First-principles data

ordered In0.6Al0.4Sb0.6As0.4 (Cm, monoclinic), (001) in-plane biaxial strain of +2% by revPBE0 => calculated smallest direct gap 1.319 eV
GaBSb2 (R3m, rhombohedral) by PET-OMat-S (machine-learned potential) => elastic constant C44 30.75 GPa, Poisson's ratio (Hill average) 0.261, Vickers hardness (empirical estimate) 5.296 GPa, longitudinal speed of sound in a polycrystal 4.382 km/s, transverse speed of sound in a polycrystal 2.491 km/s, elastic Debye temperature 286.6 K
USiS (P4/nmm, tetragonal), (001) in-plane biaxial strain of +0.8% by TM => density of states within about 0.2 eV of the Fermi level 1.207 states/eV per atom, spin polarisation near the Fermi level 70.73 %, largest spin moment on one atom 1.715 μB, energy relative to the unstrained cell 2.369 meV/atom, mean in-plane stress, positive in tension 2.513 GPa
Zn3SeTe2 (C222) by HSE => calculated smallest direct gap 1.247 eV
C2MgN2Se2 (P2_1/c, monoclinic) by r²SCAN+D3(BJ) => mean distance from the Mg site to its 4 nearest neighbours 2.371 Å
Mn4Co8ZnIn3 (Pm-3m), +0.5% biaxial strain in the (110) plane by HSE => magnetic moment 1.77 μB/atom
ordered Mg0.25Cd0.75S0.75Te0.25 (P3m1, trigonal) by PET-OMat-S (machine-learned potential) => bulk modulus 47 GPa
NaIn2I3 (Immm, orthorhombic) by GGA-PBEsol => static dielectric constant 17.2
TiMnTe4 (P-3m1, trigonal) by vdW-DF-cx => magnetic moment 0.47 μB/atom
C4H10Se (P2_1, monoclinic), external pressure of 2 GPa by mTASK => electron effective mass 1.44 m_e
SrPdSb3 (I4mm, tetragonal) by HSE => volume 27.2 Å³/atom
MgV2B6 (P6/mmm) by r²SCAN => density of states within about 0.2 eV of the Fermi level 0.245 states/eV per atom, shear modulus (Hill average) 235.4 GPa, Young's modulus (Hill average) 533.7 GPa, elastic constant C11 644.6 GPa, elastic constant C12 77.65 GPa, elastic constant C13 85.83 GPa
InSe, sheet, +0.8% uniaxial strain along a shortest lattice vector by GGA-PBEsol => electron effective mass 0.17 m_e
TiIn2AlO6 (R3), +1% biaxial strain in the (0001) plane by DFT-LDA => magnetic moment 0.08 μB/atom
ordered Cs0.5K1.5S (P-4m2, tetragonal) by SevenNet-0 (machine-learned potential) => lowest optical phonon at the zone centre (negative if imaginary) 35.65 cm⁻¹
Pb2SO (Pmma, orthorhombic) by WC => lowest optical phonon at the zone centre (negative if imaginary) -130.9 cm⁻¹
Hf2GaN (R-3m, rhombohedral), uniaxial [11-20] strain of -1.5%, laterally clamped by optB88-vdW => density of states within about 0.2 eV of the Fermi level 0.339 states/eV per atom, mean Fermi velocity 5.197 10⁵ m/s
Ta5Mn4Ni (P4/mmm), +3% biaxial strain in the (001) plane, other dimensions held by GAM => density of states within about 0.2 eV of the Fermi level 0.669 states/eV per atom, energy relative to the unstrained cell 38.70 meV/atom, mean in-plane stress, positive in tension 14.04 GPa
Zr2TiC2 (P4/mbm, tetragonal) by PET-OMAD-S (machine-learned potential) => volume 12.7 Å³/atom
Al3BN4 (R3m) by DFT-LDA => calculated smallest direct gap 3.742 eV
Be4OsGe (F-43m, cubic) by MACE-MPA-0 (machine-learned potential) (remark: without LO-TO splitting) => highest zone-center phonon 632 cm-1
Ba3Nb2TiO9 (P-3m1, trigonal), external pressure of 20 GPa by r²SCAN => change in volume -8.685 %
Ta6CoC3S6 (C2/m) by PBEsol+DMFT => largest lasting moment of a d shell in the paramagnet 1.165 μB, largest instantaneous moment of a d shell 1.641 μB
PbCd2SnSe4 (Fmmm, orthorhombic) by r²SCAN => formation energy -0.58 eV/atom
Sr2PdCoSi2 (P-4m2) by GGA-PBEsol => volume 22.9 Å³/atom
RuNi12Ga3 (P4/mmm, tetragonal) by MACE-MPA-0 (machine-learned potential) => lowest optical phonon at the zone centre (negative if imaginary) 73.39 cm⁻¹
Cd2FeHgTe4 (Pmm2, orthorhombic), under uniaxial strain of +1.5% in the [010] direction by r²SCAN => volume 33.6 Å³/atom
Co2Ga2Ge (P-3m1, trigonal), (0001) in-plane biaxial strain of +1% by DFT-LDA => density of states within about 0.2 eV of the Fermi level 0.684 states/eV per atom
Ba3P2O2Se6 (P-3m1, trigonal), fixed Ba3P2O2S6 cell by GGA-PBEsol => electron effective mass 0.27 m_e
RhCo (C2/m, monoclinic) by GGA-PBEsol => density of states within about 0.2 eV of the Fermi level 1.642 states/eV per atom, mean Fermi velocity 2.720 10⁵ m/s, spin polarisation near the Fermi level 1.08 %, largest spin moment on one atom 1.486 μB
MnPt3Ni4 (P4/mmm, tetragonal), (001) in-plane biaxial strain of -0.5% by GGA-PBEsol (remark: not the ground state) => density of states within about 0.2 eV of the Fermi level 1.447 states/eV per atom, spin polarisation near the Fermi level -21.23 %, largest spin moment on one atom 3.314 μB, magnetocrystalline anisotropy (positive for an easy axis) 0.263 meV/atom, magnetocrystalline anisotropy per volume (positive for an easy axis) 3.363 MJ/m³, orbital moment of the most magnetic element 0.006 μB
wolframite-type NiWO4, external pressure of 8 GPa by GGA-PBEsol => magnetic moment 0.33 μB/atom